Simulation summary

Within transition-state theory on r2SCAN+rVV10 (no better than guessing on published processes), the initial uptake of (tert-butylimido)tris(dimethylamido)tantalum with no inhibitor on bare Cu(111) surface relative to amorphous SiO2 with 4.1 OH nm⁻² (precursor partial pressure 10 Pa) (remark: this method missed its lab check on sticking probabilities; first steps on ideal surfaces, not a film's selectivity; one patch of a glass that a learned potential made; the slab has a lower form; this approach missed its lab check on selectivity; uptake on Cu(111) may be too high) is found to have a log10 of the ratio of the uptake rate on Cu(111) to that on SiO2 at 150 °C of 0.0, a log10 of the ratio of the uptake rate on Cu(111) to that on SiO2 at 250 °C of 0.0 and a log10 of the ratio of the uptake rate on Cu(111) to that on SiO2 at 350 °C of -0.2.